Computed values

[HSE06@PBE] ordered BaZr₀.₅Hf₀.₅O₃ (space group P4/mmm, No. 123), V_{O}× (next to 2 Hf), 30-atom cell: calculated max. energy gap near EF = 3.553 eV, calculated highest occupied to lowest unoccupied eigenvalue gap = 1.162 eV
[HSE06@PBE] Al2 Ga1 In3 Se6, ultrathin sheet (remark: doubtful): valence band maximum below the vacuum level = 6.63 eV
[HSE06] ScAlN2 (space group P-6m2), (11-20) surface, 5.2 Å film: calculated minimum direct band gap = 2.005 eV
[AM05] Co1 Mn1 Ni3 Pt3 (space group P4mm, No. 99): DOS near EF (about ±0.4 eV) = 1.228 states/eV per atom, spin polarization around the Fermi energy = -36.23 %, maximum spin magnetic moment on a single atom = 3.255 μB
[PBE] Al2 Ga1(100) surface (space group C2/m, No. 12), 21.0 Å film: E_vac − EF = 4.06 eV
[optB88-vdW] Pt1 S1 Se3 Sn1 (space group P3m1, No. 156), Sn_{Se}× (site 3 of 3), 24-atom cell: DOS near EF (about ±0.4 eV) = 0.336 states/eV per atom
[PBEsol] Ga1 In1 O3(112̄0) surface (space group R3c, No. 161), 5.3 Å film: electron affinity (EA) = 5.37 eV
[WC] Nb1 Pt1 S4, ultrathin sheet: calculated band gap Eg = 0.00 eV